{"formula": "BBr3 adsorbed on bare Cu(111)", "case": "coverage 1.14 per nm², reacted: split into BBr2 (on Cu) and Br (on Cu), 1 B-Br bond opened", "xc": "r²SCAN+rVV10", "remark": "this method missed its lab check; other products may be lower", "reaction energy for chemisorption from the gas, with reaction at the surface (negative = exothermic) [eV]": -1.87}
{"formula": "α-quartz SiO₂", "sg": "No. 154", "case": "gallium-on-silicon substitution adjacent to a germanium-on-silicon substitution, charge -1, atom: O with 1 Ge at 1.70 Å and 1 Ga at 1.83 Å, 1.7 Å from the defect", "xc": "r²SCAN ΔSCF", "remark": "such values missed their lab check", "ΔEB(O 1s) relative to the perfect crystal [eV]": -2.31, "initial-state contribution to the O 1s core-level shift relative to the perfect crystal [eV]": -1.47, "final-state term of the O 1s CLS (referenced to the defect-free bulk) [eV]": -0.84}
{"formula": "Hg2 Pt1", "sg": "No. 123", "case": "cell and coordinates from the r²SCAN meta-GGA", "xc": "r²SCAN with spin–orbit coupling + Boltzmann transport with a constant relaxation time", "remark": "the same calculation in r2SCAN missed its lab check on Hall coefficients for a constant mean free path; the lattice has imaginary phonons at 295 K in one or more functionals; the mean Hall coefficient's sign depends on the scattering that is assumed", "ordinary low-field Hall coefficient RH for B ∥ a at 295 K (negative for electrons) [×10⁻¹⁰ m³/C]": -0.353, "low-field ordinary Hall coeff. (295 K, B ∥ c, n-type negative) [×10⁻¹⁰ m³/C]": 0.257, "directionally averaged low-field Hall coefficient R0 at T = 295 K [×10⁻¹⁰ m³/C]": -0.149}
{"formula": "rock-salt MgO with 1 Be for Mg in 16 formula units", "case": "(001) film at -2% biaxial strain, space group Cm, pseudocubic axes a ≤ b", "xc": "DFT (LDA)", "remark": "not checked against measurements", "lattice constant a [Å]": 4.064, "length of lattice vector b [Å]": 4.064, "c lattice parameter [Å]": 4.199, "V_cell/Z [Å^3]": 17.33, "maximum angular distortion of the unit cell from 90° [deg]": 0.2}
{"formula": "gas-phase dissociation ZrCl(NMe2)2 → Zr(NMe2)2 + Cl", "xc": "B2GP-PLYP-D3(BJ)//ωB97X-D3(BJ)", "remark": "not checked against measurements; a ground state's spin is unsure", "dissociation energy at 0 K [eV]": 5.54}
{"formula": "gas-phase abstraction Ir(acac)(CO)2 + NH2 → Ir(CH3C(O)CHC(CH2)O)(CO)2 + NH3", "case": "acac: acetylacetonate", "xc": "r²SCAN-D4//ωB97X-D3(BJ)", "remark": "the same calculation in ωB97M-V missed its lab check on transition metals' reaction enthalpies", "reaction enthalpy ΔHr (298 K) [kJ mol⁻¹]": -59.6}
{"formula": "splitting of chemisorbed SiBrI₂ into adsorbed SiBrI and an iodine adatom on Si-terminated MoSi₂(112) with the tetragonal structure", "xc": "harmonic transition-state theory on optB88-vdW//rev-vdW-DF2", "remark": "the same calculation in rev-vdW-DF2 missed its lab check on barriers; the surface itself rearranges", "log10(k1/s⁻¹), forward step, T = 200 °C": 8.8, "log10(k1/s⁻¹), forward step, T = 300 °C": 9.5, "log10(k1/s⁻¹), forward step, T = 400 °C": 9.9, "base-10 logarithm of the per-site reverse rate constant in s⁻¹ at 300 °C and unit coverages": 6.0}
{"formula": "ruthenium (0001) surface with adsorbed CH₂CHCH₂", "case": "lateral cell area: 1.02 nm²", "xc": "rev-vdW-DF2", "work function at an adsorbate density of 6.9 nm⁻² [eV]": 4.12, "mean net charge per adsorbate from Bader analysis, coverage 6.9 per nm² [e]": -0.32}